Calculated properties

At the DFT (PBEsol) level, polar orthorhombic (Pca21) HfO$_2$ with 50% Zr on the cation sites, the dopants filling adjacent cation planes in turn, normal to the a axis (σ = 0, Hf$_{16}$Zr$_{16}$O$_{64}$ simulation cell, monodomain, direction 1 = longest axis, direction 3 = +P defined from the fluorite structure) (remark: not checked against measurements) shows a piezoelectric stress constant e33 of -1.45 C/m2, a piezoelectric stress constant e31 of -1.54 C/m2, a piezoelectric stress constant e32 of -1.60 C/m2, a piezoelectric stress constant e15 of -0.24 C/m2 and a piezoelectric stress constant e24 of 0.73 C/m2.
According to DFT-LDA, GaN (wurtzite), Nd content 25% of cation sites (zero stress, one Ga$_{36}$Nd$_{12}$N$_{48}$ special quasirandom structure (SQS), single-domain) (remark: not checked against measurements) has a piezoelectric stress constant e33 of 1.30 C/m2, a piezoelectric stress constant e31 of -0.70 C/m2, a piezoelectric stress constant e15 of -0.44 C/m2 and an e31,f of -1.27 C/m2.
At the r²SCAN+rVV10 level, polar orthorhombic (Pca21) HfO$_2$ with Ce on 6.25% of the cation sites ((111) film with ε$_{xx}$ = ε$_{yy}$ = -3% in the film plane, one quasirandom Hf$_{30}$Ce$_2$O$_{64}$ supercell, monodomain, index 1 for the long axis, index 3 for the polarization direction relative to fluorite) (remark: not checked against measurements) shows a piezoelectric stress constant e33 of -2.13 C/m2, a piezoelectric stress constant e31 of -1.15 C/m2, a piezoelectric stress constant e32 of -1.65 C/m2, a piezoelectric stress constant e15 of -0.07 C/m2 and a piezoelectric stress constant e24 of 0.76 C/m2.
At the DFT (PBEsol) level, wurtzite Al0.75Sc0.25N with Ca on 4.17% of the cation sites and Zr on 4.17% of the cation sites (stress-free, one quasi-random Al32Sc12Zr2Ca2N48 cell, single domain) (remark: not checked against measurements) shows a piezoelectric stress constant e33 of 2.47 C/m2, a piezoelectric stress constant e31 of -0.74 C/m2, a piezoelectric stress constant e15 of -0.31 C/m2 and an e31,f of -2.30 C/m2.
At the DFT (PBEsol) level, the polar o-phase of HfO$_2$ (Pca2₁) ((101)-oriented film, ε = -3% (biaxial), monodomain, x1 along the long cell axis, x3 along P referenced to fluorite) (remark: not checked against measurements) shows a piezoelectric stress constant e33 of -1.79 C/m2, a piezoelectric stress constant e31 of -1.47 C/m2, a piezoelectric stress constant e32 of -1.95 C/m2, a piezoelectric stress constant e15 of -0.23 C/m2 and a piezoelectric stress constant e24 of 0.67 C/m2.
At the DFT (PBEsol) level, polar orthorhombic (Pca21) HfO$_2$ with Ti on 6.25% of the cation sites ((111) film with ε$_{xx}$ = ε$_{yy}$ = +2% in the film plane, one quasirandom Hf$_{30}$Ti$_2$O$_{64}$ supercell, monodomain, index 1 for the long axis, index 3 for the polarization direction relative to fluorite) (remark: not checked against measurements) shows a piezoelectric stress constant e33 of -1.81 C/m2, a piezoelectric stress constant e31 of -3.44 C/m2, a piezoelectric stress constant e32 of -2.14 C/m2, a piezoelectric stress constant e15 of -0.69 C/m2 and a piezoelectric stress constant e24 of 0.58 C/m2.
At the HSE06 hybrid DFT level, wurtzite GaN doped with 33.3% Sc on the cation sites, with the dopants aligned in continuous columns along the c axis (unstrained single-domain Ga$_{32}$Sc$_{16}$N$_{48}$ supercell) (remark: not checked against measurements) shows a piezoelectric stress constant e33 of 1.53 C/m2, a piezoelectric stress constant e31 of -0.48 C/m2, a piezoelectric stress constant e15 of -0.26 C/m2 and an e31,f of -1.20 C/m2.
At the r2SCAN meta-GGA level, wurtzite Zn0.67Mg0.33O with Ga on 12.5% of the cation sites and compensating vacancies on 6.25% of the cation sites (stress-free, one quasi-random Zn23Mg16Ga6O48 cell, single domain) (remark: not checked against measurements) shows a piezoelectric stress constant e33 of 1.66 C/m2, a piezoelectric stress constant e31 of -0.63 C/m2, a piezoelectric stress constant e15 of -0.40 C/m2 and an e31,f of -1.70 C/m2.
According to DFT-LDA, wurtzite Al0.75Sc0.25N with Y on 8.33% of the cation sites ((0001) film at -2% biaxial strain, one quasi-random Al32Sc12Y4N48 cell, single domain) (remark: not checked against measurements) has a piezoelectric stress constant e33 of 2.08 C/m2, a piezoelectric stress constant e31 of -0.81 C/m2, a piezoelectric stress constant e15 of -0.48 C/m2 and an e31,f of -1.97 C/m2.
According to HSE06 hybrid DFT, wurtzite AlN alloyed with B at 16.7% of cation sites, with B filling contiguous (0001) planes in turn (unstrained single-domain Al$_{40}$B$_8$N$_{48}$ supercell) (remark: not checked against measurements) has a piezoelectric stress constant e33 of 1.63 C/m2, a piezoelectric stress constant e31 of -0.43 C/m2, a piezoelectric stress constant e15 of -0.34 C/m2 and an e31,f of -0.89 C/m2.
At the DFT (PBEsol) level, w-ZnO with 12.5% La and 6.25% compensating vacancies on the cation sublattice (zero stress, one Zn$_{39}$La$_6$O$_{48}$ special quasirandom structure (SQS), single-domain) (remark: not checked against measurements) shows a piezoelectric stress constant e33 of 1.30 C/m2, a piezoelectric stress constant e31 of -0.47 C/m2, a piezoelectric stress constant e15 of -0.53 C/m2 and an e31,f of -1.17 C/m2.
According to r2SCAN meta-GGA, Mg/Ti co-substituted wurtzite GaN with cation-site fractions of 8.33% Mg and 8.33% Ti ((0001) film, 0% biaxial strain, one Ga$_{40}$Mg$_4$Ti$_4$N$_{48}$ SQS, single-domain) (remark: not checked against measurements) has a piezoelectric stress constant e33 of 0.92 C/m2, a piezoelectric stress constant e31 of -0.40 C/m2, a piezoelectric stress constant e15 of -0.24 C/m2 and an e31,f of -0.67 C/m2.
According to HSE06 hybrid DFT, polar o-HfO$_2$ with 9.38% of the cations replaced by Zn and 4.69% of the O sites left vacant as compensation (fully relaxed (zero stress), one Hf$_{29}$Zn$_3$O$_{61}$ SQS realization, single ferroelectric domain, Voigt axes 1 ∥ long lattice vector and 3 ∥ P counted from fluorite) (remark: not checked against measurements) has a piezoelectric stress constant e33 of -0.79 C/m2, a piezoelectric stress constant e31 of -0.51 C/m2, a piezoelectric stress constant e32 of -0.88 C/m2, a piezoelectric stress constant e15 of 0.08 C/m2 and a piezoelectric stress constant e24 of 0.73 C/m2.
At the r2SCAN meta-GGA level, GaN (wurtzite), La content 33.3% of cation sites (zero stress, one Ga$_{32}$La$_{16}$N$_{48}$ special quasirandom structure (SQS), single-domain) (remark: not checked against measurements) shows a piezoelectric stress constant e33 of 0.95 C/m2, a piezoelectric stress constant e31 of -0.95 C/m2, a piezoelectric stress constant e15 of -0.68 C/m2 and an e31,f of -1.40 C/m2.
According to r2SCAN meta-GGA, AlN (wurtzite), Y content 33.3% of cation sites ((0001) film, -2% biaxial strain, one Al$_{32}$Y$_{16}$N$_{48}$ SQS, single-domain) (remark: not checked against measurements) has a piezoelectric stress constant e33 of 1.58 C/m2, a piezoelectric stress constant e31 of -0.89 C/m2, a piezoelectric stress constant e15 of -0.62 C/m2 and an e31,f of -1.68 C/m2.
According to r²SCAN+rVV10, Al$_{0.83}$Sc$_{0.17}$N (wurtzite), Ga content 33.3% of cation sites (zero stress, one Al$_{24}$Ga$_{16}$Sc$_8$N$_{48}$ special quasirandom structure (SQS), single-domain) (remark: not checked against measurements) has a piezoelectric stress constant e33 of 1.57 C/m2, a piezoelectric stress constant e31 of -0.60 C/m2, a piezoelectric stress constant e15 of -0.31 C/m2 and an e31,f of -1.22 C/m2.
At the r2SCAN meta-GGA level, wurtzite GaN with Ca on 16.7% of the cation sites and Ti on 16.7% of the cation sites (stress-free, one quasi-random Ga32Ca8Ti8N48 cell, single domain) (remark: not checked against measurements) shows a piezoelectric stress constant e33 of 1.05 C/m2, a piezoelectric stress constant e31 of -0.45 C/m2, a piezoelectric stress constant e15 of -0.25 C/m2 and an e31,f of -0.91 C/m2.
According to r²SCAN+rVV10, polar o-HfO$_2$ with 6.25% of the cations replaced by Ca and 3.12% of the O sites left vacant as compensation (fully relaxed (zero stress), one Hf$_{30}$Ca$_2$O$_{62}$ SQS realization, single ferroelectric domain, Voigt axes 1 ∥ long lattice vector and 3 ∥ P counted from fluorite) (remark: not checked against measurements) has a piezoelectric stress constant e33 of -1.19 C/m2, a piezoelectric stress constant e31 of -1.13 C/m2, a piezoelectric stress constant e32 of -1.42 C/m2, a piezoelectric stress constant e15 of -0.18 C/m2 and a piezoelectric stress constant e24 of 0.53 C/m2.
At the DFT-LDA level, wurtzite GaN with Be on 4.17% of the cation sites and O on 4.17% of the anion sites (stress-free, one quasi-random Ga46Be2N46O2 cell, single domain) (remark: not checked against measurements) shows a piezoelectric stress constant e33 of 0.85 C/m2, a piezoelectric stress constant e31 of -0.36 C/m2, a piezoelectric stress constant e15 of -0.23 C/m2 and an e31,f of -0.56 C/m2.
At the DFT (PBEsol) level, wurtzite GaN with B on 20.8% of the cation sites (stress-free, one quasi-random Ga38B10N48 cell, single domain) (remark: not checked against measurements; functionals disagree widely) shows a piezoelectric stress constant e33 of -0.17 C/m2.
According to DFT (PBEsol), polar o-ZrO$_2$ with 3.12% of the cations replaced by Mg and 1.56% of the O sites left vacant as compensation ((001) film with ε$_{xx}$ = ε$_{yy}$ = -3% in the film plane, one quasirandom Zr$_{31}$MgO$_{63}$ supercell, monodomain, index 1 for the long axis, index 3 for the polarization direction relative to fluorite) (remark: not checked against measurements; functionals disagree widely) has a piezoelectric stress constant e33 of -0.23 C/m2.
According to r2SCAN meta-GGA, polar orthorhombic (Pca21) Hf0.5Zr0.5O2 with Sn on 6.25% of the cation sites (stress-free, one quasi-random Hf15Zr15Sn2O64 cell, single domain, axis 1 the long one and 3 along the polarization as counted from fluorite) (remark: not checked against measurements) has a piezoelectric stress constant e33 of -1.81 C/m2, a piezoelectric stress constant e31 of -2.72 C/m2, a piezoelectric stress constant e32 of -1.93 C/m2, a piezoelectric stress constant e15 of -0.43 C/m2 and a piezoelectric stress constant e24 of 0.56 C/m2.
According to r2SCAN meta-GGA, polar orthorhombic ZrO$_2$ (space group Pca2_1) with 6.25% of the cations replaced by Ga and 6.25% by Ta (fully relaxed (zero stress), one Zr$_{28}$Ga$_2$Ta$_2$O$_{64}$ SQS realization, single ferroelectric domain, Voigt axes 1 ∥ long lattice vector and 3 ∥ P counted from fluorite) (remark: not checked against measurements) has a piezoelectric stress constant e33 of -1.81 C/m2, a piezoelectric stress constant e31 of -2.88 C/m2, a piezoelectric stress constant e32 of -2.27 C/m2, a piezoelectric stress constant e15 of -0.45 C/m2 and a piezoelectric stress constant e24 of 0.88 C/m2.
At the DFT-LDA level, polar orthorhombic Hf$_{0.5}$Zr$_{0.5}$O$_2$ (space group Pca2_1) with 6.25% of the cations replaced by Ge and 6.25% by Ti (fully relaxed (zero stress), one Hf$_{14}$Zr$_{14}$Ge$_2$Ti$_2$O$_{64}$ SQS realization, single ferroelectric domain, Voigt axes 1 ∥ long lattice vector and 3 ∥ P counted from fluorite) (remark: not checked against measurements; functionals disagree widely) shows a piezoelectric stress constant e33 of -2.15 C/m2.